HISS gives an O vacancy defect complexed with a substitutional Y impurity at the Hf site (Vac_O–Y_Hf) in monoclinic hafnium dioxide (P21/c) (3-fold Hf-coordinated O site, mean distance 2.08 Å, total magnetic moment 1 μB for q = 0 and 0 μB for q = -1) (remark: such values missed their lab check) a vertical emission energy for radiative electron capture at charge state 0 of 0.42 eV and a vertical absorption energy for exciting an electron from the defect at charge -1 to the conduction band of 2.40 eV.